Computed values

Ir (iridium), (001) surface plane, 7.7 Å thick
functional: PBE
electron work function: 5.6 eV
experiment: work function = 5.67 eV (fcc, single crystal, (001) face)

FePtSi2 [P21, No. 4], (001) surface plane, 9.4 Å thick
functional: SCAN
remark: doubtful
electron work function: 5.0 eV

rhombohedral elemental antimony, (10-11) surface plane, 10.8 Å thick
functional: optB86b-vdW
electron work function: 4.7 eV
experiment: Sb (rhombohedral, R-3m): work function = 4.55 eV

PtGe (platinum monogermanide), (010)-cut slab, thickness ~7 Å, Pd replacing the outermost Pt atoms
functional: PBEsol
electron work function: 4.7 eV

brezinaite (Cr3S4), (001) surface plane, 10.8 Å thick
functional: PBE
electron work function: 5.2 eV

hcp Rh [P63/mmc], (10-11) surface, 6.2 Å film
functional: optB88-vdW
electron work function: 5.0 eV
experiment: Rh (fcc, Fm-3m): work function = 4.98 eV (298 K)

vacancy-ordered double perovskite Cl6Rb2W [Fm-3m, No. 225], (111) surface plane, 11.4 Å thick
functional: r²SCAN+rVV10
electron work function: 4.1 eV

rhombohedral Bi [R-3m], (11-20) surface, 9.0 Å film
functional: PBEsol
electron work function: 4.0 eV
experiment: Bi (R-3m): work function = 4.22 eV (relatively uncertain value, photoemission)